Simulation summary

## SiOCH model surface of methylated a-SiO2 (2.8 Si-CH3/nm², 1.4 OH/nm²), reaction [C4H9O3P]H* + Hf(NMe2)4 → [C4H9O3P]Hf(NMe2)3* + HNMe2 (Hf(NMe2)4 = tetrakis(dimethylamido)hafnium) at a full inhibitor layer of butylphosphonic acid (bound by BuPO3H2 + OH* → PC4H10O3* + H2O; 0.7 per nm²), lateral cell area 1.45 nm², under 10 Pa of gas
transition-state theory on ωB97M-V//r2SCAN+rVV10 results
remark: not checked against measurements; one patch of a glass that a learned potential made; the slab may have a lower form; with estimated vibrations
Arrhenius activation energy for desorption of the gaseous product at 250 °C: 0.79 eV
log10(k_des/s⁻¹) of the gaseous product at 250 °C: 10.1